r²SCAN+rVV10 predicts that GaAl2Te3 (space group C2/m, monoclinic) has a theoretical density of 4.50 g/cc, a formation energy ΔEcp relative to the most competing phases of 0 meV per atom and an atomization energy per atom of 3.45 eV per atom. r²SCAN+rVV10 gives a (001)-oriented surface of Nb2Te (space group P4/nmm, tetragonal) a workfunction of 3.9 eV. HSE06 with independent particles, at long wavelengths predicts that La3AlO6 (space group Cmc2_1, orthorhombic) has a zero-frequency IPA birefringence from the HSE06 band structure of 0.012 and a HSE06 independent-particle refractive index in the long-wavelength limit of 1.88. GGA-PBEsol predicts that Sc6As5Te (space group C2/m, monoclinic) has a B0 of 89 GPa. r2SCAN meta-GGA gives Ti3Ge (space group Cmcm, orthorhombic) a shear modulus of 57 GPa and an elastic modulus of 150 GPa. r2SCAN meta-GGA predicts that the (001) surface of RbGe3As3 (space group Pnma) has a γ_surf of 0.3 J m⁻². r2SCAN meta-GGA gives a (110)-oriented surface of BaZn2O3 (space group Pna2_1, orthorhombic) a γ_surf of 0.7 J m⁻². r2SCAN meta-GGA predicts that a (0001)-oriented surface of YPt2In (space group P6_3/mmc, hexagonal) has a γ_surf of 1.3 J m⁻². r²SCAN+D4 gives a (010)-oriented surface of YTe5 (space group Cmcm, orthorhombic) a γ_surf of 0.1 J m⁻². isotropic Eliashberg theory in r²SCAN gives AlB (space group R3m) an isotropic Eliashberg Tc of 2.1 K. HSE06+D3 gives Sb2OTe2 (space group P4/nmm, tetragonal) a volume per atom of 25 Å3/atom. r²SCAN0 predicts that PdB2O4 (space group I-42d, tetragonal) has a calculated minimum direct band gap of 4.19 eV, a theoretical density of 5.00 g/cc and a formation energy ΔEcp relative to the most competing phases of -56 meV per atom. In the lab, it shows a density of 4.92 g/cm³ (CuB2O4 type, single crystal, calculated from lattice parameters, X-ray). r2SCAN meta-GGA gives ordered Ba0.5Ca0.5Cd2 (space group P6/mmm, hexagonal) a magnetic moment per atom of 0.0 μ_B/atom. r2SCAN meta-GGA predicts that a (101)-oriented surface of Sr2TeF2 (space group I4/mmm, tetragonal) (remark: perhaps lowered by a distortion) has a γ_surf of 0.6 J m⁻². r2SCAN meta-GGA predicts that TiMn (space group Pm-3m, cubic) has a B0 of 85 GPa. r2SCAN meta-GGA predicts that Cs2GeTe4 (space group Pnma, orthorhombic) has a magnetic moment per atom of 0.0 μ_B/atom.